First-principles data

When an m-HfO2 (011) slab in vacuum (P21/c, 8 cation layers) (3 NH3 adsorbed on each surface per 37 Å² cell) is calculated with r2SCAN+rVV10 (remark: not checked against measurements; sensitive to the arrangement of H), the effective coordination number CN_eff for cation plane 1, starting from the termination with the higher vacuum level is 6.7, the effective coordination number CN_eff for cation plane 2, starting from the termination with the higher vacuum level is 6.8, the effective coordination number CN_eff for cation plane 3, starting from the termination with the higher vacuum level is 6.8, the effective coordination number CN_eff for cation plane 4, starting from the termination with the higher vacuum level is 6.7, the effective coordination number CN_eff for cation plane 5, starting from the termination with the higher vacuum level is 6.7 and the effective coordination number CN_eff for cation plane 6, starting from the termination with the higher vacuum level is 6.7.

When an m-ZrO2 (010) slab in vacuum (P21/c, 6 cation layers) (each face losing 1 O per 27 Å² and gaining 2 F for every O lost) is calculated with r2SCAN+rVV10 (remark: not checked against measurements), the effective co-ordination number of cation layer 1, counting inwards from each face and averaging the two is 6.0, the effective co-ordination number of cation layer 2, counting inwards from each face and averaging the two is 6.6 and the effective co-ordination number of cation layer 3, counting inwards from each face and averaging the two is 6.7.

When a free-standing wurtzite (P6_3mc) AlN(0001) slab with 6 cation layers (OH⁻/H⁺ adsorbed on the positive/negative polar surface, 4 of each per 2×2 supercell of area 33 Å²) is calculated with r2SCAN+rVV10 (remark: not checked against measurements), the ECoN in cation layer 1 (numbered from the positive face of the polarization) is 5.3, the ECoN in cation layer 2 (numbered from the positive face of the polarization) is 3.9, the ECoN in cation layer 3 (numbered from the positive face of the polarization) is 4.0, the ECoN in cation layer 4 (numbered from the positive face of the polarization) is 4.0, the ECoN in cation layer 5 (numbered from the positive face of the polarization) is 4.0 and the ECoN in cation layer 6 (numbered from the positive face of the polarization) is 4.0.

We ran r2SCAN+rVV10 on an m-Hf0.5Zr0.5O2 (-101) slab in vacuum (P21/c, 5 cation layers) (alternately stacked hafnium and zirconium planes, uncoated) (remark: not checked against measurements) and found that its effective coordination number CN_eff for cation plane 1, starting from the termination with the higher vacuum level is 5.0, its effective coordination number CN_eff for cation plane 2, starting from the termination with the higher vacuum level is 6.8, its effective coordination number CN_eff for cation plane 3, starting from the termination with the higher vacuum level is 6.6, its effective coordination number CN_eff for cation plane 4, starting from the termination with the higher vacuum level is 6.8 and its effective coordination number CN_eff for cation plane 5, starting from the termination with the higher vacuum level is 5.0.

When free-standing TiO2 in the rutile structure (P42/mnm, (100) slab, thickness = 6 cation layers) (relaxed in-plane lattice parameters, as-cut surface areas, clean surfaces) is calculated with r2SCAN+rVV10 (remark: not checked against measurements), the effective co-ordination number of cation layer 1, counting inwards from each face and averaging the two is 4.5, the effective co-ordination number of cation layer 2, counting inwards from each face and averaging the two is 5.6 and the effective co-ordination number of cation layer 3, counting inwards from each face and averaging the two is 5.8.

When an unsupported slab model of β-Ga2O3(100) built from 8 cation layers of the C2/m crystal (Miller indices referred to a 12.2 × 3.0 × 5.8 Å cell, clean surface) is calculated with r2SCAN+rVV10 (remark: not checked against measurements), the effective co-ordination number of cation layer 1, counting inwards from each face and averaging the two is 4.5, the effective co-ordination number of cation layer 2, counting inwards from each face and averaging the two is 4.9, the effective co-ordination number of cation layer 3, counting inwards from each face and averaging the two is 4.9 and the effective co-ordination number of cation layer 4, counting inwards from each face and averaging the two is 4.9.

We ran r2SCAN+rVV10 on a free-standing (0001) film of 4 cation layers cut from hexagonal (P-3m1) La2O3 (3.9 × 3.9 × 6.1 Å cell setting, 2×2 lateral supercell, uptake of 5 H2O per 53 Å² of each surface) (remark: not checked against measurements; the film left that phase as it relaxed, and what it became depends on the search; the phase may yet survive in DFT) and found that its effective co-ordination number of cation layer 1, counting inwards from each face and averaging the two is 6.8 and its effective co-ordination number of cation layer 2, counting inwards from each face and averaging the two is 6.5.

We ran r2SCAN+rVV10 on an unsupported (100) nanosheet of 6 cation layers taken from the θ polymorph of Al2O3 (C2/m) (indexed on a 11.8 × 2.9 × 5.6 Å cell, 2×1 cell, with 1 × (O added as a peroxide) on each face per 33 Å² cell) (remark: not checked against measurements) and found that its effective co-ordination number of cation layer 1, counting inwards from each face and averaging the two is 4.7, its effective co-ordination number of cation layer 2, counting inwards from each face and averaging the two is 4.9 and its effective co-ordination number of cation layer 3, counting inwards from each face and averaging the two is 4.9.